## a-HfO₂ with a surface OH coverage of 6.7 per nm², reaction O-H* + Hf(NMe2)4 → O-Hf(NMe2)3* + HNMe2 (Hf(NMe2)4 = tetrakis(dimethylamido)hafnium) at a full inhibitor layer of chlorotrimethylsilane (bound by SiMe3Cl + H* → SiC3H9* + HCl; 2.5 per nm²), less one molecule per cell,, lateral cell area: 1.19 nm²
rev-vdW-DF2//r2SCAN+rVV10 results
remark: not checked against measurements; from a constrained structure, not a true saddle; one patch of a glass that a learned potential made
ETS relative to the separated reactants: -0.61 eV
change in transition-state energy on inhibition, inhibited minus uninhibited, most favourable site on each surface: 1.06 eV